r2SCAN on r2SCAN+rVV10 geometries run on OH-terminated bixbyite Y2O3(111) with a bridging OH density of 3.1 nm⁻², reacted MoO2Cl2 (split into ClMoO2 (on O and Y) and Cl (on Y)), coverage 0.52 per nm² (remark: other products may be lower) finished: shift of the vacuum level by the adsorbate (relative to the adsorbate-free surface) = 1.01 eV
r2SCAN on r2SCAN+rVV10 geometries run on bare, unpassivated (001) surface of the monoclinic polymorph of HfO2, intact adsorbed hexafluorobutadiene, coverage 0.95 per nm² (remark: the surface is metastable, as it has a lower form; at best metastable, as a reacted form is lower; a bond of the surface opens) finished: shift of the vacuum level by the adsorbate (relative to the adsorbate-free surface) = 0.11 eV
r2SCAN on r2SCAN+rVV10 geometries run on α-cristobalite SiO2(101) (Si-H density 4.9 nm⁻²), reacted acetylacetone (enol) (turned into C5H9O2 (with H from the slab, on Si)), coverage 0.61 per nm² (remark: other products may be lower) finished: shift of the vacuum level by the adsorbate (relative to the adsorbate-free surface) = -0.11 eV
r2SCAN on r2SCAN+rVV10 geometries run on β-Si3N4 (0001) facet functionalized with NH2 at 6.0/nm² and NH at 6.0/nm², intact adsorbed Ta(NtBu)(NEt2)3, coverage 0.67 per nm² finished: shift of the vacuum level by the adsorbate (relative to the adsorbate-free surface) = -0.05 eV